Simulation summary

r2SCAN meta-GGA predicts that Sr2Pb (Pnma) has a density of 5.41 g/cm³, an energy above competing phases of -77 meV/atom and a cohesive energy of 2.85 eV/atom.

r2SCAN meta-GGA gives NiCoMn2Te4 (P1) a density of 5.43 g/cm³, an energy above competing phases of 114 meV/atom and a cohesive energy of 3.38 eV/atom.

r2SCAN meta-GGA gives Mn2FeSb2 (Pnma) a density of 7.49 g/cm³, an energy above competing phases of 120 meV/atom, a cohesive energy of 3.31 eV/atom and a states at Fermi level of 0.39 per eV per atom.

When TiP2 (phase not stated) is measured, the density is 4.272 g/cm³ (X-ray). r2SCAN meta-GGA gives TiP2 (Pnma) a density of 4.28 g/cm³, a cohesive energy of 4.70 eV/atom and a states at Fermi level of 0.20 per eV per atom.

As measured, Te2Br (Pnma) has a density of 5.8 g/cm³ (single crystal, X-ray density, X-ray diffraction). r²SCAN+rVV10 predicts that Te2Br (C2/m) has a density of 5.39 g/cm³, an energy above competing phases of 23 meV/atom and a cohesive energy of 2.32 eV/atom.

r²SCAN+rVV10 predicts that V2O(PO4) (I41/amd) has a density of 3.97 g/cm³, a cohesive energy of 6.03 eV/atom and a states at Fermi level of 0.14 per eV per atom.

r2SCAN meta-GGA gives Tl3TcO5 (P63mc) a density of 7.14 g/cm³, an energy above competing phases of 54 meV/atom and a cohesive energy of 4.11 eV/atom.

r²SCAN+rVV10 predicts that TlGeBr3 (Pnma) has a density of 5.79 g/cm³, an energy above competing phases of -13 meV/atom and a cohesive energy of 2.92 eV/atom.

r²SCAN+rVV10 predicts that MgCd2ZnPo4 (I-42m) has a density of 6.70 g/cm³, an energy above competing phases of 8 meV/atom and a cohesive energy of 2.39 eV/atom.

DFT (PBE) gives RbLuF4 (P4/mmm) a density of 5.71 g/cm³, an energy above competing phases of 56 meV/atom and a cohesive energy of 5.17 eV/atom.

r2SCAN meta-GGA predicts that ordered Rb0.5Li0.5Cl (Cmcm) has a density of 2.53 g/cm³, an energy above competing phases of -9 meV/atom and a cohesive energy of 3.39 eV/atom.

r²SCAN+rVV10 predicts that Pb7Hg3S10 (C2/m) has a density of 7.65 g/cm³, an energy above competing phases of 22 meV/atom and a cohesive energy of 3.26 eV/atom.

Measurements on CuReO4 (phase not stated) find a density of 5.7 g/cm³. r2SCAN meta-GGA gives CuReO4 (C2/c) a density of 7.13 g/cm³, an energy above competing phases of 27 meV/atom and a cohesive energy of 5.21 eV/atom.

Experiment gives LaN (Fm-3m) a density of 6.73 g/cm³ (cubic, 298 K) and a cohesive energy of 1205 kJ/mol (heats of formation). DFT (PBE) predicts that rock-salt LaN has a density of 6.78 g/cm³, an energy above competing phases of 12 meV/atom, a cohesive energy of 6.03 eV/atom and a states at Fermi level of 0.04 per eV per atom.

r2SCAN meta-GGA gives ThSbN (P4/nmm) a density of 8.61 g/cm³, a cohesive energy of 5.90 eV/atom and a states at Fermi level of 0.184 per eV per atom.

DFT (PBE) gives orthorhombic PrNiO3 a density of 7.18 g/cm³, an energy above competing phases of -27 meV/atom and a states at Fermi level of 0.35 per eV per atom.